crystal, space group, system, method, remark, result
Ge1 Na1 P1, P63mc, -, PET-MAD-S 1.6 (machine-learned potential), without LO-TO splitting, highest optical phonon frequency at Γ 366 cm-1
Sc2SSe2, I41md, at 2 GPa, HSE06, -, a-axis lattice constant 7.283 Å; lattice parameter c 11.81 Å; D_calc 2.968 g cm⁻³; avg. NN distance r_NN 2.449 Å; average Sc-site bond length (4 nearest neighbors) 2.525 Å
Co3Cu3Sn2, Pmmm, -2% uniaxial strain along [010], PBEsol+DMFT, -, largest paramagnetic-state d-shell local moment at long times 0.716 μ_B; maximum equal-time d-shell moment 1.491 μ_B; QP mass enhancement 2.021
Ba2 Ca1 O9 Sc1 Ti2, P-3m1, -, r²SCAN, -, a-axis lattice constant 5.666 Å; lattice parameter c 6.963 Å; D_calc 5.141 g cm⁻³; avg. NN distance r_NN 2.128 Å
Ni2 O5 Sr3, Cmmm, -, PBEsol, doubtful, cell volume per atom 13.4 Å^3/atom
Mg6Ir4ZnCdSi4, Cm, -, PBEsol, -, cell volume per atom 16.3 Å^3/atom
Br1 C1 Cl1 Y2, Cm, atomic ordering with R3m symmetry, PET-OMAD-S+D3(BJ) (machine-learned potential), -, relative energy vs. P1 ordering 0.299 meV/atom
Cu3 V1, Fm-3m, -, PBEsol, -, cell volume per atom 11.7 Å^3/atom
Ge1 Li1 Nb1 Ru1, F-43m, -, LDA, -, electron effective mass m* 0.32 m₀
B2 PdCu, Pm-3m, -, AM05, -, N(E) within ~0.2 eV of E_F 0.983 states/eV per atom; average Fermi velocity 3.144 10⁵ m/s; Hill shear modulus 56.00 GPa; aggregate Young's modulus Y (VRH) 152.9 GPa; C11 213.4 GPa; C12 176.9 GPa
Cd1 Li2 Te2, P21/m, at 1 GPa, GW (G₀W₀@HSE06), -, calculated E_g 1.96 eV
Mg2 O4 Sn1 Zn1, P2/m, at 8 GPa, HSE06, doubtful, hole effective mass (harmonic mean over directions) 0.846 m₀
HfNbRuNi, P4mm, -, SevenNet-l3i5 (machine-learned potential), -, minimum optical phonon frequency ω_min at the Γ point (imaginary modes negative) 37.83 cm-1
C34H42N6NiS4, P-1, -, rev-vdW-DF2, -, calculated lowest direct band-gap energy E_dir 0.532 eV
La3 Ru2 Zn4, C2/m, -, r2SCAN+SOC, -, N(E) within ~0.2 eV of E_F 0.541 states/eV per atom
Mg4 S1 Se1 Te2, Aem2, -, PBEsol, -, bulk modulus 44 GPa